Calculations on SnC (space group P3m1) (+1.6% biaxial strain in the (0001) plane) with r2SCAN meta-GGA (remark: without LO-TO splitting) yield an ω$_{max}$(Γ) of 652 cm⁻¹.
Calculations on La$_{2}$Rh (space group No. 166) ((0001) biaxial strain, ε$_{∥}$ = -2.4%, ε$_{⊥}$ = 0) with DFT (PBEsol) (remark: doubtful: it relaxed to a cell whose proportions differ from the given one's by over 8%; without LO-TO splitting) yield an ω$_{max}$(Γ) of 139 cm⁻¹.
Calculations on ZrAuCd$_{4}$ (space group No. 191) with DFT (PBEsol) (remark: without LO-TO splitting) yield an ω$_{max}$(Γ) of 173 cm⁻¹.
Calculations on 1T-MnSe$_{2}$ (+1.5% (0001) biaxial strain) with r2SCAN+rVV10 (remark: without LO-TO splitting) yield an ω$_{max}$(Γ) of 285 cm⁻¹.
With EAM (force field), we obtain for PtAu$_{5}$ (space group No. 12) (pressure: 4 GPa) (remark: without LO-TO splitting) an ω$_{max}$(Γ) of 146 cm⁻¹.
Calculations on Fr$_{3}$Cs$_{3}$H$_{2}$Cl$_{4}$ (space group No. 12) with DFT (PBEsol) (remark: without LO-TO splitting) yield an ω$_{max}$(Γ) of 554 cm⁻¹.
Calculations on MgAg$_{2}$SiSe$_{4}$ (space group No. 121) (ε_[001] = +3%, uniaxial) with r2SCAN meta-GGA (remark: without LO-TO splitting) yield an ω$_{max}$(Γ) of 415 cm⁻¹.
With DFT (PBEsol), we obtain for In$_{2}$Se (space group No. 166) (remark: without LO-TO splitting) an ω$_{max}$(Γ) of 144 cm⁻¹.
With DFT (PBEsol), we obtain for RbLiGeF$_{6}$ (space group No. 149) (shear strain of +3.6% between the [0001] and [1-100] directions) (remark: without LO-TO splitting) an ω$_{max}$(Γ) of 586 cm⁻¹.
Calculations on MgC$_{2}$ (space group No. 136) with vdW-DF-cx (remark: without LO-TO splitting) yield an ω$_{max}$(Γ) of 1912 cm⁻¹.
Calculations on RbCsSe (space group No. 129) with PET-OMat-S (machine-learned potential) (remark: without LO-TO splitting) yield an ω$_{max}$(Γ) of 119 cm⁻¹.
With r2SCAN meta-GGA, we obtain for NiBi$_{2}$ (space group No. 12) (pressure: 1 GPa) (remark: without LO-TO splitting) an ω$_{max}$(Γ) of 214 cm⁻¹.
Calculations on ZrAl$_{3}$ (space group No. 221) (pressure: 12 GPa) with DFT-LDA (remark: without LO-TO splitting) yield an ω$_{max}$(Γ) of 385 cm⁻¹.
With DFT (PBEsol), we obtain for SrMgZn$_{2}$Ge$_{2}$ (space group No. 164) (remark: without LO-TO splitting) an ω$_{max}$(Γ) of 224 cm⁻¹.
With DFT (PBEsol), we obtain for Sn$_{4}$AsSbBr$_{2}$ (space group No. 10) (cell parameters taken from Pb$_{4}$AsSbBr$_{2}$) (remark: without LO-TO splitting) an ω$_{max}$(Γ) of 135 cm⁻¹.
With r2SCAN meta-GGA, we obtain for GaAl$_{3}$N$_{3}$As (space group No. 8) (pressure: 2 GPa) (remark: without LO-TO splitting) an ω$_{max}$(Γ) of 658 cm⁻¹.